First-principles data

## low-cristobalite SiO<sub>2</sub>(101) with surface Si–CH<sub>3</sub> species at an areal density of 4.9 nm⁻², surface C atom (bonded to 3 H, and to C of the adsorbate; 1.8 Å above the adsorbate-free surface's top heavy atom) beside reacted acetylacetone (enol) (turned into C6H11O2 (with CH3 from the slab, on Si)), adsorption density 0.61 nm⁻²
r²SCAN on r²SCAN+rVV10 geometries results
remark: other products may be lower
atoms-in-molecules (AIM) charge on C in the ground state: -0.02 e
net Bader charge of the core-ionized carbon atom, core-hole charge included: -1.11 e

## Ru(0001) (clean surface), C atom (bonded to H, 2 C and Hf; one of 5 alike) of intact adsorbed HfCp2Me2, adsorption density 0.99 nm⁻²
r²SCAN on r²SCAN+rVV10 geometries results
remark: at best metastable, as a reacted form is lower
atoms-in-molecules (AIM) charge on C in the ground state: -0.12 e
initial-state ΔBE(C 1s) range across like atoms (max − min): 0.06 eV

## Mo(110) (clean surface), C atom (in C2H2; bonded to H and C, and to 3 Mo of the surface; one of 2 alike) of reacted C2H4 (split into C2H2 (on Mo) and 2 × H (on Mo)), adsorption density 0.89 nm⁻²
r²SCAN on r²SCAN+rVV10 geometries results
remark: other products may be lower
atoms-in-molecules (AIM) charge on C in the ground state: -0.71 e
net Bader charge of the core-ionized carbon atom, core-hole charge included: -1.34 e
adsorbate Bader electron gain in the core-hole state (overstates charge transfer): 0.90